DFT results

Q: What does ωB97X-D3(BJ) give for the product complex of the gas-phase ligand exchange Ru(acac)2(CO)2 + Si2H6 → RuH(acac)(CO)2 + CH3C(O)CHC(CH3)OSiH2SiH3 (singlet; acac: acetylacetonate)?
A: The Ru-O internuclear distance for the bond broken in going from reactants to products is 2.17 Å, the Ru-O MBO (bond broken on reaction) is 0.19, the Si-H internuclear distance for the bond broken in going from reactants to products is 3.75 Å, the Si-H MBO (bond broken on reaction) is 0.00, the Ru-H internuclear distance for the bond formed in going from reactants to products is 1.58 Å and the Mayer bond order of the new Ru–H bond made by the reaction is 0.91.

Task: estimate the ωB97X-D3(BJ) result for the gas-phase protolysis Ru(C2H5)Cp(CO)2 + CH3OH → Ru(C2H5)(CH3O)(CO)2 + CpH.
Answer: length of the newly formed Ru–O bond in the first product 1.88 Å, Mayer bond order of the new Ru-O bond in the first product 0.65, q_Ru (Hirshfeld, product 1) 0.44 e, interatomic distance R(H-C) of the newly created bond in the second product 1.11 Å and MBO of the newly formed H–C bond in product 2 0.92

Task: estimate the ωB97X-D3(BJ) result for the gas-phase reaction Ru(C2H5)Cp(CO)2 + Si(OH)(OSiH3)3 → RuCp(OH)(CO)2 + Si(OSiH3)3(CH2CH3) (second reactant: a molecular model of a lone silanol; surface modeled: silica).
Answer: length of the newly formed Ru–O bond in the first product 2.03 Å, Mayer bond order of the new Ru-O bond in the first product 0.85, q_Ru (Hirshfeld, product 1) 0.38 e, interatomic distance R(Si-C) of the newly created bond in the second product 1.84 Å, MBO of the newly formed Si–C bond in product 2 1.16 and q<sub>Hirshfeld</sub>(Si) at the reaction site in the second product 0.56 e

Q: What does ωB97X-D3(BJ) give for the gas-phase reaction Ru(C2H5)Cp(CO)2 + Si(OH)(NH2)3 → Ru(OSi(NH2)3)Cp(CO)2 + C2H6 (second reactant: a molecular model of a silanol on nitride; surface modeled: silicon nitride)?
A: The length of the newly formed Ru–O bond in the first product is 2.04 Å, the Mayer bond order of the new Ru-O bond in the first product is 0.67, the q_Ru (Hirshfeld, product 1) is 0.41 e, the interatomic distance R(H-C) of the newly created bond in the second product is 1.10 Å and the MBO of the newly formed H–C bond in product 2 is 0.98.

Q: What does ωB97X-D3(BJ) give for the homogeneous gas-phase protolytic reaction between RuCl4 and CH3OH producing Ru(CH3O)Cl3 and HCl (remark: a ground state's spin is unsure)?
A: The length of the newly formed Ru–O bond in the first product is 1.80 Å, the Mayer bond order of the new Ru-O bond in the first product is 1.03 and the q_Ru (Hirshfeld, product 1) is 0.57 e.

Task: estimate the ωB97X-D3(BJ) result for the gas-phase protolysis Ru(EtCp)2 + CH3OH → Ru(CH3O)(EtCp) + EtCpH (EtCpH: 1-ethylcyclopentadiene).
Answer: length of the newly formed Ru–O bond in the first product 1.86 Å, Mayer bond order of the new Ru-O bond in the first product 0.78, q_Ru (Hirshfeld, product 1) 0.34 e, interatomic distance R(H-C) of the newly created bond in the second product 1.11 Å and MBO of the newly formed H–C bond in product 2 0.92

Task: estimate the ωB97X-D3(BJ) result for gaseous RuOBr⁺ (singlet, cation of: bromooxoruthenium) (remark: a ground state's spin is unsure).
Answer: r(Ru-O) 1.562 Å, r(Ru-Br) 2.274 Å and bromine–ruthenium–oxygen angle 145 deg

Task: estimate the ωB97X-D3(BJ) result for gaseous RuOBr⁻ (quintet, anion of: bromooxoruthenium).
Answer: r(Ru-O) 1.754 Å, r(Ru-Br) 2.552 Å and bromine–ruthenium–oxygen angle 180 deg

Task: estimate the ωB97X-D3(BJ) result for gaseous RuO2Cl2 (name: dichlorodioxoruthenium).
Answer: distance from the ruthenium centre to a ligand oxygen atom 1.639 Å, distance from the ruthenium centre to a ligand chlorine atom 2.213 Å, Cl–Ru–Cl valence angle 91 deg, chlorine–ruthenium–oxygen angle 108 deg and O–Ru–O valence angle 128 deg

Task: estimate the ωB97X-D3(BJ) result for the product-side complex on the gas-phase pathway from RuO<sub>4</sub> + Si(NH<sub>2</sub>)<sub>3</sub> to RuO<sub>3</sub> + Si(O)(NH<sub>2</sub>)<sub>3</sub> (doublet; second reactant: a molecular model of a K centre, which is a threefold Si with an unpaired electron; surface modeled: silicon nitride).
Answer: Ru-O internuclear distance for the bond broken in going from reactants to products 1.88 Å, Ru-O MBO (bond broken on reaction) 0.81, Si-O internuclear distance for the bond formed in going from reactants to products 1.67 Å and Mayer bond order of the new Si–O bond made by the reaction 1.08

Q: What does ωB97X-D3(BJ) give for gaseous Ru(OH)3⁻ (singlet, anion of: trihydroxoruthenium) (remark: a ground state's spin is unsure)?
A: The distance from the ruthenium centre to a ligand oxygen atom is 1.882 Å and the O–Ru–O valence angle is 120 deg.

Task: estimate the ωB97X-D3(BJ) result for the gas-phase silylation Ru(acac)2(CO)2 + Si2H6 → Ru(SiH3)(acac)(CO)2 + SiH3OC(CH3)(CHC(CH3)(O)) (acac: acetylacetonate).
Answer: d(Ru-O) for the reacting bond of reactant 1 2.05 Å, Mayer bond order of the reacting Ru-O bond in the first reactant 0.96, Hirshfeld stockholder charge of the first reactant's ruthenium atom 0.45 e, interatomic distance of the second reactant's Si–Si bond involved in the reaction 2.33 Å, Mayer bond order (MBO) of the second reactant's reacting Si–Si bond 0.95 and Hirshfeld atomic charge of Si at the reaction center in reactant 2 0.2 e

Task: estimate the ωB97X-D3(BJ) result for gaseous RuO2H2 (name: dihydridodioxoruthenium).
Answer: distance from the ruthenium centre to a ligand oxygen atom 1.645 Å, distance from the ruthenium centre to a ligand hydrogen atom 1.570 Å, H–Ru–H valence angle 81 deg, hydrogen–ruthenium–oxygen angle 106 deg and O–Ru–O valence angle 138 deg

Q: What does ωB97X-D3(BJ) give for gaseous Ru(OMe)2 (name: dimethoxoruthenium)?
A: The distance from the ruthenium centre to a ligand oxygen atom is 1.894 Å and the O–Ru–O valence angle is 179 deg.

Task: estimate the PBE0-D3(BJ) result for gaseous RuO4.
Answer: Ru-O bond length (central atom to ligand) 1.666 Å, partial charge on the central Ru from IAO population analysis 2.01 e and q<sub>Bader</sub>(Ru), central atom 2.47 e

Task: estimate the ωB97X-D3(BJ) result for gaseous RuOF2⁻ (doublet, anion of: difluorooxoruthenium).
Answer: r(Ru-O) 1.655 Å, distance from the ruthenium centre to a ligand fluorine atom 1.928 Å, F–Ru–F valence angle 110 deg and fluorine–ruthenium–oxygen angle 125 deg